When lithium osmate (R3c) (lattice parameters set to LiNbO$_3$ values) is calculated with DFT (LDA), the electronic density of states near the Fermi level (within about 0.2 eV) is 0.645 states/eV per atom.